[r2SCAN+U+rVV10] Rb5CrCl8 (space group Cmmm): effective density of valence states at 300 K = 7e+20 per cm³, distance to the next valence band of its spin = 0.00 eV, distance to the valence top of the other spin = 0.06 eV
[r²SCAN] Na₂Cu₂NpSe₄ (space group C2/m): distance to the next valence band of its spin = 0.42 eV
[r2SCAN+rVV10] BaLaMn₂Se₅ (space group P4/mmm): band centre from the Fermi level (filled shells, Mn 3d) = -3.11 eV, electrons per atom (filled shells, Se 4p) = 4.9, band centre from the Fermi level (filled shells, Se 4p) = -2.51 eV
[r²SCAN] NiRhZnGa (space group F4̄3m): mean Bader charge (Ni) = -0.14 e, mean Bader charge (Rh) = -0.76 e, mean Bader charge (Zn) = 0.41 e, mean Bader charge (Ga) = 0.49 e
[r²SCAN] Sc₄PdGa₁₂ (space group Im3̄m) (remark: metallic, and in good metals electrons carry most of the heat): bulk over shear modulus = 1.76, longitudinal sound speed = 5.06 km/s, transverse sound speed = 2.88 km/s, mean sound speed = 3.20 km/s, Debye temperature = 370 K, minimum lattice thermal conductivity = 0.91 W/(m K)
[r²SCAN] Co₅RhPt₆ (space group Immm): site moments (Rh) = 0.90 μB
[r²SCAN] Ti3PN (space group Cmcm): electrons per atom (filled shells, Ti 3d) = 2.9, band centre from the Fermi level (filled shells, Ti 3d) = -2.48 eV, electrons per atom (filled shells, P 3p) = 3.8, band centre from the Fermi level (filled shells, P 3p) = -4.58 eV, electrons per atom (filled shells, N 2p) = 4.1, band centre from the Fermi level (filled shells, N 2p) = -5.35 eV
[r2SCAN shifted to the HSE06 gap] Sr2CdUO6 (space group P21/c): onset of direct absorption at 1 per μm = 4.65 eV, computed onset above band gap = 0.89 eV, onset of direct absorption at 10 per μm = 4.92 eV, direct absorption at 589 nm = 0.00 per μm, efficiency of an ideal solar cell 0.5 μm thick by direct absorption = 0.0 %